First-principles data

Formula, Symmetry, System, Functional, Result
IrCoGa2, No. 123, "(110)-oriented surface, 8.3 Å film", DFT-r2SCAN, N(E) within ~0.2 eV of E_F 0.435 states/eV per atom; electron spin polarization in an energy window around E_F -13.73 %; maximum atom-resolved spin moment 1.132 Bohr magnetons
FeNi5, No. 123, "(110)-oriented surface, 6.9 Å film", r2SCAN+rVV10, N(E) within ~0.2 eV of E_F 1.064 states/eV per atom; electron spin polarization in an energy window around E_F -69.39 %; maximum atom-resolved spin moment 3.325 Bohr magnetons
PdAu3Sn6, No. 156, -, DFT-r2SCAN, N(E) within ~0.2 eV of E_F 0.396 states/eV per atom
ScHf2N3, No. 164, "(10-10)-oriented surface, 8.2 Å film", r2SCAN+SOC, N(E) within ~0.2 eV of E_F 0.346 states/eV per atom